1. EuNbO3 (Pm-3m): DFT (LDA) magnetization M 1.4 Bohr magnetons per atom